First-principles data

crystal, symmetry, case, functional, calculated Eg (direct) [eV]
STeW, R3m, shear strain of +1.5% between the [0001] and [1-100] directions, PBE0@PBE, 2.782